Computed values

DFT-LDA predicts that a neutral rubidium-on-cesium antisite in ordered Cs0.25Rb0.25K0.5Cl in P2/m (32 atoms per supercell, pure elements as reference) (remark: doubtful: it includes the strain energy of another functional's geometry) has a formation energy of 0.12 eV.

DFT (PBEsol) gives a slab cut parallel to the (110) plane of MnFeAl2 (approx. thickness 8 Å, Co instead of the outermost Fe) a computed band gap of 0.00 eV.

HSEsol gives GaAl3BAs5(11-20) in R3m (slab thickness = 7.8 Å) (remark: doubtful: it includes the strain energy of another functional's geometry) a surface energy of 0.71 J/m2.

r2SCAN meta-GGA predicts that a cadmium dopant on a silver site in AgGaPtO4 in Imma (sublattice concentration 1/4) has a lattice constant a of 6.005 Å, a lattice constant b of 6.512 Å, a lattice constant c of 8.674 Å, a mean distance from the doped site to its 4 nearest neighbours of 2.185 Å and a change in volume per atom of 0.214 %.

GAM predicts that CdSnS2 in P63mc (remark: doubtful: it includes the strain energy of another functional's geometry) has a formation energy of -0.35 eV/atom.

HSE06 hybrid DFT gives a calcium dopant on a magnesium site in MgZr9In2 in P4/mmm (sublattice concentration 1/4) a density of states within about 0.4 eV of the Fermi level of 0.756 states/eV per atom.

HISS+SOC predicts that ordered PbS0.6Se0.2Te0.2 in Imm2 (remark: doubtful: the gap is so narrow that the bands may be inverted) has a mean electron effective mass of 0.07 m_e.

r2SCAN meta-GGA gives a neutral Ni vacancy (14-fold site) in RuPt2Ni2Al5 in P4mm (40-atom cell) a density of states within about 0.4 eV of the Fermi level of 0.372 states/eV per atom.